{"compound": "AlGeSbO6", "space_group": "No. 149", "method": "HSE06", "calculated energy gap [eV]": 3.36}
{"compound": "CaMgMn2Ge2", "space_group": "P4mm", "method": "r2SCAN", "ρ_calc [g/cm^3]": 4.52, "atomization energy per atom [eV/atom]": 3.45, "density of states at the Fermi level [per eV per atom]": 0.172}
{"compound": "barium metaphosphate", "space_group": "No. 122", "method": "HSE06", "calculated Eg (direct) [eV]": 6.95}
{"compound": "LiCuMnSe2", "space_group": "I-4", "method": "HSE06", "calculated Eg (direct) [eV]": 2.35, "ρ_calc [g/cm^3]": 4.52}
{"compound": "Mn2CoPt4", "space_group": "No. 10", "method": "r2SCAN", "max. atomic moment [μB]": 4.04, "Js [T]": 0.00, "magnitude of the spin polarization at the Fermi level [%]": 0.0, "E(lowest non-FM order) − E(FM) [meV per magnetic atom]": -55}
{"compound": "HgBe3CrCl8", "space_group": "No. 5", "method": "r2SCAN+U", "calculated Eg (direct) [eV]": 1.70}
{"compound": "ZrBe2", "space_group": "No. 227", "method": "r2SCAN", "average volume per atom [Å3/atom]": 13.3}
{"compound": "CsVO2", "space_group": "No. 62", "method": "PBE+U", "average volume per atom [Å3/atom]": 19.9}
{"compound": "UPS", "space_group": "P4/nmm", "method": "PBE", "ρ_calc [g/cm^3]": 8.85, "energy above the convex hull of competing phases [meV per atom]": -56, "atomization energy per atom [eV/atom]": 5.45, "density of states at the Fermi level [per eV per atom]": 2.05}
{"compound": "Li5Mg3N4", "space_group": "No. 215", "method": "r2SCAN", "formation energy from the elements [eV/atom]": -0.60}
{"compound": "Ba2Ce2Mg2N5", "space_group": "No. 164", "method": "r2SCAN", "ρ_calc [g/cm^3]": 6.01, "energy above the convex hull of competing phases [meV per atom]": 56, "atomization energy per atom [eV/atom]": 4.68, "density of states at the Fermi level [per eV per atom]": 0.57}
{"compound": "CdZnCl4", "space_group": "No. 10", "method": "HSE06+D3", "average volume per atom [Å3/atom]": 24.6}
{"compound": "Li2CaSiO4", "space_group": "I-42m", "method": "HSEsol", "formation energy from the elements [eV/atom]": -2.85}
{"compound": "Pb5Ta2O8I4", "space_group": "No. 1", "method": "r2SCAN with spin-orbit coupling", "r2SCAN+SOC band gap [eV]": 1.26}
{"compound": "NiTcSb2O6", "space_group": "R3", "method": "r2SCAN", "average volume per atom [Å3/atom]": 15.9}
{"compound": "YTiGe", "space_group": "No. 129", "method": "PBE", "ρ_calc [g/cm^3]": 5.48, "energy above the convex hull of competing phases [meV per atom]": -19, "atomization energy per atom [eV/atom]": 5.12, "density of states at the Fermi level [per eV per atom]": 0.73}